First-principles data

| Crystal | Symmetry | Theory | Number of electrons in occupied 5p states per Ba atom | Ba 5p-band center vs. EF (occupied states) [eV] | Number of electrons in occupied 4d states per Nb atom | Nb 4d-band center vs. EF (occupied states) [eV] | Number of electrons in occupied 2p states per O atom | O 2p-band center vs. EF (occupied states) [eV] |
|---|---|---|---|---|---|---|---|---|
| Nb14Ba4O23 | Cmmm | r2SCAN | 5.9 | -13.64 | 3.3 | -3.85 | 4.9 | -5.70 |